crystal; symmetry; functional; remark; energy of mixing from Nb5Ge and Ta5Ge in the Cmmm structure [meV/atom]
tantalum niobium germanide (Ta4NbGe); Amm2; OFR2; doubtful: it includes the strain energy of another functional's geometry; 2.165